[r2SCAN] tantalum atom replacing aluminum at the Σ3 [1-10](111) symmetric tilt grain boundary in NiAl of CsCl type, energetically preferred site, 0.57 nm² of boundary area per solute atom: nearest Ni neighbor distance of the Ta solute = 2.60 Å, nearest Al neighbor distance of the Ta solute = 2.97 Å, QTAIM charge of the Ta solute = 1.24 e, Voronoi atomic volume of segregated Ta = 14.2 Å^3